Simulation summary

Formula  Case  Theory  Remark  Result
a-InGaZnO$_4$ model prepared by cooling at 270 K/ps  O atom (bonded to 1 Ga and 3 Zn; 3.05 Å from the defect) at an O vacancy holding one H (charge -1; as H on metal; the missing O was bonded to 2 In and 2 Zn; nearest metals Zn at 1.9 Å, In at 2.0 Å, In at 2.5 Å, Zn at 2.8 Å and In at 3.5 Å)  HSE06 on r2SCAN geometries  such values missed their lab check; a learned potential made the glass; metals trap two of the electrons, and in HSE06 such forms are almost never as stable as charge +1; includes a lasting rearrangement of the glass  electric quadrupole coupling constant C_Q of the O-17 nucleus 2.29 MHz
SiOCH model surface of methylated a-SiO$_2$ (2.8 Si-CH$_3$/nm², 1.4 OH/nm²)  reaction Ru(tmm)(CO)3 → Ru(tmm)(CO)2* + CO (Ru(tmm)(CO)3 = tricarbonyl(trimethylenemethane)ruthenium) at a full inhibitor layer of (dimethylamino)dimethyl(octyl)silane (bound by SiMe2(nOct)(NMe2) + H* → SiC10H23* + C2H7N; 0.7 per nm²), 1.45 nm² of surface per supercell  r2SCAN+rVV10  one patch of a glass that a learned potential made; the slab may have a lower form  transition-state Ru–O distance (reacting atoms) 2.85 Å; transition-state Ru–C distance (reacting atoms) 2.98 Å